Crystal & Symmetry & Functional & Remark & Result \\
\hline
Pd$_3$W$_2$Nb & P4/mmm & HSE & - & near-Fermi-level density of states (DOS, window half-width ≈ 0.2 eV) 0.519 states/eV per atom \\
PbOsNbLi & F-43m & r²SCAN & - & electron band mass 0.42 m₀ \\
TaCsO$_3$ & Cmmm & GGA-PBEsol & without LO-TO splitting & highest-frequency Γ mode without LO–TO splitting 691 cm⁻¹ \\
Zr2MoAu & P4/mmm & HSE & - & near-Fermi-level density of states (DOS, window half-width ≈ 0.2 eV) 0.616 states/eV per atom; mean carrier speed at the Fermi energy 4.662 10⁵ m/s \\
CuSiAsS & R3m & SevenNet-0 (machine-learned potential) & - & incompressibility 69 GPa \\
BiGaTe3 & Cmc21 & rVV10 & - & electron band mass 0.27 m₀ \\
LaInSe2 & Pmn21 & PET-OMat-S (machine-learned potential) & - & E$_f$ -1.36 eV per atom \\
CuNiIrBa & R3m & LDA & - & E$_f$ -0.03 eV per atom \\